GGA-PBE gives InGaO3 (R-3) (-1% isotropic strain within the (0001) plane) a lowest optical phonon at the zone centre (negative if imaginary) of 125.7 cm⁻¹.
GGA-PBEsol gives Cd2Zn6S7Se (Cm) (-0.75% biaxial strain in the (010) plane) an electron effective mass of 0.15 m_e.